Ag2GaBS4 [I-4] by r2SCAN meta-GGA → lattice constant a 5.610 Å, lattice constant c 9.545 Å, density 4.693 g/cm³, mean distance to the nearest neighbour 2.139 Å